compound  space group  case  method  remark  result  experiment
Pt4Ni2Ge2Si  Amm2  -2% biaxial strain in the (001) plane  DFT (PBEsol)  -  lattice constant a 3.440 Å; lattice constant b 10.87 Å; lattice constant c 6.596 Å; density 14.42 g/cm³; mean distance to the nearest neighbour 2.394 Å; shortest distance from Si to its first shell of neighbours 2.394 Å  -
KScSn2O6  Pmm2  -1.5% biaxial strain in the (010) plane  DFT (PBE)  -  energy relative to the unstrained cell 4.273 meV/atom; mean in-plane stress, positive in tension -3.045 GPa  -
CaSnPbCl6  P312  -1.2% biaxial strain in the (0001) plane  DFT (PBEsol)  -  lattice constant a 6.987 Å; lattice constant c 6.169 Å; density 3.684 g/cm³; mean distance to the nearest neighbour 2.758 Å; shortest distance from Ca to its first shell of neighbours 2.735 Å; longest distance from Ca to its first shell of neighbours 2.735 Å  -
W3MoSe8  P-6m2  at 8 GPa  MACE-MPA-0+D3(BJ) (machine-learned potential)  -  volume 18.5 Å³/atom  -
MnFe2Pd4Ni5  P4mm  -  PET-OMat-S (machine-learned potential)  without LO-TO splitting  highest zone-center phonon frequency 259 cm-1  -
ordered Hf0.25Ti0.75N  P4/mmm  -  rSCAN  doubtful: it includes the strain energy of another functional's geometry  formation energy -1.98 eV/atom  -
AlGeN2  P6_3/mmc  -  MACE-MPA-0 (machine-learned potential)  without LO-TO splitting  highest zone-center phonon frequency 820 cm-1  -
Zn2Cd2SeTe3  R3m  -2.4% biaxial strain in the (0001) plane  MACE-MPA-0 (machine-learned potential)  -  volume 30.5 Å³/atom  -
2H-CuAlO2  -  -  DFT-LDA  -  computed smallest direct gap 2.620 eV  -
TaNb2C3  P-6m2  -  DFT (r2SCAN)  doubtful: it includes the strain energy of another functional's geometry  formation energy -0.59 eV/atom  -
Ba2AlTaO6  P4/mmm  -  DFT (PBEsol)  doubtful  hole mass (harmonic mean over directions) 1.335 m_e  -
Zr2Ti2VN5  R3m  -  PET-OMat-S (machine-learned potential)  -  shear modulus (Hill average) 138.9 GPa; Young's modulus (Hill average) 351.2 GPa; elastic constant C11 414.7 GPa; elastic constant C12 150.6 GPa; elastic constant C13 175.0 GPa; elastic constant C33 407.6 GPa  -
TiV4Mo  F-43m  -  DFT (PBEsol)  -  density 6.850 g/cm³; mean distance to the nearest neighbour 2.600 Å; lattice constant a 6.959 Å; mean distance from the Ti site to its 16 nearest neighbours 2.917 Å  -
ordered ZnSe0.5Te0.5  P3m1  +3% biaxial strain in the (0001) plane, other dimensions held  PET-OMat-S+D3(BJ) (machine-learned potential)  -  energy relative to the unstrained cell 17.43 meV/atom; mean in-plane stress, positive in tension 3.366 GPa  -
InAlSb2  P3m1  -  DFT (PBEsol)  -  formation energy -0.08 eV/atom  -
BaSrF2Cl2  R-3m  -  PET-MAD-S 1.6 (machine-learned potential)  -  lowest optical phonon at the zone centre (negative if imaginary) 40.46 cm⁻¹  -
PtNi3GeSi3  Pm  +1.2% uniaxial strain along [010]  DFT (PBEsol)  -  volume 13.0 Å³/atom  -
Co2NiAs3  P6_3/mcm  -  DFT (PBE)  -  net magnetic moment 0.00 μB/atom  -
RuIrO4  P-421m  +3% biaxial strain in the (110) plane  DFT (r2SCAN)  -  volume 11.1 Å³/atom  -
WC  P6_3/mmc  -  MS2  -  density of states within about 0.2 eV of the Fermi level 0.268 states/eV per atom  -
In3GaSe3S  -  2D form, +2.4% biaxial strain in its plane  SevenNet-0 (machine-learned potential)  -  energy relative to the unstrained cell 7.733 meV/atom; mean in-plane stress, positive in tension 1.435 N/m  -
TaNbRu2  P4/mmm  -  PET-OMAD-S (machine-learned potential)  -  volume 15.6 Å³/atom  -
ZrNiSi4  R-3m  -  MACE-MPA-0 (machine-learned potential)  -  shear modulus (Hill average) 61.81 GPa; Young's modulus (Hill average) 155.4 GPa; elastic constant C11 162.8 GPa; elastic constant C12 67.68 GPa; elastic constant C13 66.82 GPa; elastic constant C33 247.5 GPa  -
Co3PtSi4  R3  -  GFN1-xTB (tight binding)  -  shear modulus (Hill average) 50.97 GPa; Young's modulus (Hill average) 137.1 GPa; elastic constant C11 224.4 GPa; elastic constant C12 124.7 GPa; elastic constant C13 111.0 GPa; elastic constant C33 189.3 GPa  -
In4PAs2Sb  Pm  +1.5% biaxial strain in the (001) plane  DFT (PBEsol)  -  longest distance from P to its first shell of neighbours 2.640 Å; strain normal to the (001) plane -0.904 %  -
Cs2SnI6 double perovskite  -  -  PET-OMat-S (machine-learned potential)  -  bulk modulus 6 GPa  -
Cr3Mn3Ir2  P-6m2  -  SevenNet-l3i5 (machine-learned potential)  -  bulk modulus 252 GPa  -
Hf2TiNbN4  Pmn2_1  -  rSCAN  -  volume 10.8 Å³/atom  -
Cd2ZnTe3  Cm  -  PET-MAD-S 1.6 (machine-learned potential)  -  shear modulus (Hill average) 15.65 GPa; Young's modulus (Hill average) 41.57 GPa; Poisson's ratio (Hill average) 0.328; longitudinal speed of sound in a polycrystal 3.286 km/s; transverse speed of sound in a polycrystal 1.661 km/s; elastic Debye temperature 173.1 K  -
Hf2Nb2CrN5  I4/mmm  -2.4% biaxial strain in the (001) plane  DFT-LDA  -  net magnetic moment 0.22 μB/atom  -
cubic diamond (C)  -  -  MACE-MPA-0 (machine-learned potential)  -  Vickers hardness (empirical estimate) 60.59 GPa; longitudinal speed of sound in a polycrystal 16.02 km/s; transverse speed of sound in a polycrystal 10.73 km/s; elastic Debye temperature 1951 K  Vickers hardness 7000 kgf/mm² (diamond), longitudinal speed of sound 18000 m/s (diamond, average value), transverse speed of sound 12300 m/s (diamond), Debye temperature 2240 K (diamond, 0 K)
Ga3AlB2N6  Cm  -  DFT (r2SCAN)  -  hole mass (harmonic mean over directions) 0.655 m_e  -